Computed values

| formula | space group | theory | result |
|---|---|---|---|
| Ac2ZnSn | Fm-3m | PBEsol | formation energy -0.4 eV/atom |
| PtNiTe2 | R3m | LDA | volume 20 Å³/atom |